Computed values

* La$_{2}$YS$_{3}$ [P$\bar{3}$m1]: r2SCAN meta-GGA La-5d N(E$_{F}$) per eV per La atom 0.83, La-4f N(E$_{F}$) per eV per La atom 0.21, Y-4d N(E$_{F}$) per eV per Y atom 0.68, S-3p N(E$_{F}$) per eV per S atom 0.067
* Sr$_{4}$BiAsN [Cmcm]: r²SCAN+rVV10 site-projected magnetic moment of N 0.36 μ_B
* VSb$_{3}$(PO$_{4}$)$_{4}$ [Pm]: HSE06 hybrid DFT theoretical band gap E$_{g}$ 2.60 eV
* V2S3 [C2/c]: r2SCAN meta-GGA nearest-neighbour V–S distance 2.34 Å
* V$_{2}$Se$_{3}$ [P$\bar{1}$]: r2SCAN meta-GGA K/G 1.65, longitudinal speed of sound 4.63 km s⁻¹, transverse elastic wave velocity v$_{t}$ 2.68 km s⁻¹, Debye-averaged speed of sound 2.98 km s⁻¹, Debye temp. 325 K, minimum lattice thermal conductivity 0.75 W/mK
* CsK2SbF6 [R3]: r2SCAN meta-GGA Cs-site V$_{zz}$ 1.85 ×10²¹ V/m², asymmetry parameter of the electric field gradient at Cs 0.00, Cs quadrupolar coupling magnitude 0.154 MHz, highest NQR transition frequency for Cs 0.033 MHz, Sb-site V$_{zz}$ -25.1 ×10²¹ V/m², asymmetry parameter of the electric field gradient at Sb 0.00
* CaLa$_{3}$P$_{4}$ [Pm$\bar{3}$m]: r²SCAN+rVV10 single-crystal elastic constant C11 145 GPa, single-crystal elastic constant C12 33.8 GPa, single-crystal elastic constant C44 23.3 GPa
* ScTiPd$_{2}$ [Fm$\bar{3}$m]: r2SCAN meta-GGA ħω_p 3.72 eV, root mean square (RMS) electron velocity on the Fermi surface 3.17 ×10⁵ m/s, λ × ρ$_{0}$ 12.1 ×10⁻¹⁶ Ω m²